With HSE, we obtain for Pd_{Se}^{0} in 1T-palladium diselenide (P-3m1, trigonal) (27-atom cell) a DOS within ~0.4 eV of E_F of 0.299 states/eV per atom.
Calculations on Ga_{Zn} in SrZnSn2 (P21/m, monoclinic) (25% Ga) with r²SCAN yield a DOS within ~0.4 eV of E_F of 0.221 states/eV per atom.
Calculations on a two-dimensional structure of ScSeCl (Pmmn, orthorhombic) (1 layer) with r2SCAN+D3(BJ) yield a hole effective mass (harmonic mean over directions) of 0.366 m0.
With GW (G0W0 from HSE06), we obtain for Be_{Zn} in wurtzite zinc(II) sulfide (P63mc, hexagonal) (1 in 18) a calculated max. energy gap near E_F of 3.948 eV and a calculated energy gap between occupied and unoccupied states of 3.948 eV. Measurements on undoped ZnS (2H, P63mc) find a band gap of 3.91 eV (2 K, gap at Gamma).
Calculations on ordered BeSiP0.5Sb0.5As (P1, triclinic) with B1WC yield a calculated energy band gap of 1.01 eV.
Calculations on the (010) facet of AuCu4 (Immm, orthorhombic) (5.3 Å film) with GGA-PBEsol yield a DOS within ~0.2 eV of E_F of 0.300 states/eV per atom.
Calculations on Sb_{Bi} (next to 6 Hf) in ordered Hf1.5Ti0.5BiP (P3m1, trigonal) (1 in 8) with r²SCAN yield a DOS within ~0.4 eV of E_F of 0.328 states/eV per atom.
With r2SCAN+rVV10, we obtain for N_{O} in škáchaite (CaCoC2O6) (1 in 24) a M_tot per cell of 13 μ_B and a largest local magnetic moment (spin contribution) of 2.784 μ_B.
Calculations on NbMoAs4 (P2/m, monoclinic) with r²SCAN yield a ΔE_f of -0.44 eV per atom.
Calculations on Se substituting for Br in CsO3Br (R3m) (1 in 9) with GGA-PBEsol yield a calculated max. energy gap near E_F of 3.137 eV and a calculated energy gap between occupied and unoccupied states of 0.636 eV.
With HSE, we obtain for Pt5NiAs (Pmmm, orthorhombic) (remark: doubtful: the run may have ended in a false, metastable or unconverged electronic or spin state) a DOS within ~0.4 eV of E_F of 0.359 states/eV per atom and a largest local magnetic moment (spin contribution) of 1.591 μ_B.
Calculations on V_{Si}^{0} in TiIrSi (Pnma, orthorhombic) (24-atom cell, from the pure elements) with revTPSS (remark: doubtful: it includes the strain energy of another functional's geometry) yield a formation enthalpy of 3.92 eV.